Calculated properties

Within rVV10, a sheet of MoSeTe [R3m] (2 layers) (remark: doubtful) is found to have a VBM depth below vacuum of 5.49 eV.
Within PBE+D3(BJ), a two-dimensional (2D) nanosheet of monoclinic TiSnSe4 [#11] (2-layer slab) is found to have a VBM depth below vacuum of 5.49 eV.